In-Ga-Zn oxide (amorphous, 2:1:1 metal atomic ratio), O atom (bonded to 1 In, 1 Ga and 2 Zn at 1.97 to 2.25 Å), non-defective cell, melt-quench realization 7
functional: r2SCAN meta-GGA
remark: such values missed their lab check; a learned potential made the glass; the sign means little, as η is near 1
¹⁷O QCC (C_Q): -2.34 MHz
quadrupolar asymmetry parameter η_Q: 0.92

low-density amorphous InGaZnO4 (4.75 g/cm³), O atom (bonded to 2 In, 1 Ga and 1 Zn; 3.17 Å from the defect) at an O vacancy (charge +2; the missing O was bonded to 1 In and 1 Ga; nearest metals In at 2.4 Å, Ga at 2.5 Å, In at 3.0 Å, Ga at 3.3 Å and Zn at 3.3 Å)
functional: LAK on r2SCAN geometries
remark: such values missed their lab check; a learned potential made the glass; includes a lasting rearrangement of the glass
¹⁷O QCC (C_Q): 3.24 MHz

In-Ga-Zn oxide (amorphous, 1:3:2 metal atomic ratio), O atom (bonded to 1 In and 3 Zn at 1.92 to 2.20 Å), non-defective cell, melt-quench realization 1
functional: LAK on r2SCAN geometries
remark: such values missed their lab check; a learned potential made the glass
¹⁷O QCC (C_Q): 2.01 MHz

In-Ga-Zn oxide (amorphous, 1:1:2 metal atomic ratio), O atom (bonded to 1 In and 2 Ga; to 1 In, 1 Ga and 1 Zn without the defect; 3.60 Å from the defect) at an O vacancy (charge +2; the missing O was bonded to 2 Ga and 1 Zn; nearest metals Ga at 1.7 Å, Zn at 1.9 Å, Ga at 1.9 Å, Zn at 3.3 Å and In at 3.3 Å)
functional: r2SCAN meta-GGA
remark: such values missed their lab check; a learned potential made the glass; the structure isn't a minimum in HSE06; includes a lasting rearrangement of the glass
¹⁷O QCC (C_Q): 3.53 MHz
quadrupolar asymmetry parameter η_Q: 0.54

amorphous In-Ga-Zn oxide (In:Ga:Zn = 4:2:3), O atom (bonded to 3 Ga and 1 Zn at 1.86 to 2.31 Å), defect-free, quenched sample 6
functional: r2SCAN with semicore states
remark: such values missed their lab check; a learned potential made the glass
¹⁷O QCC (C_Q): 2.73 MHz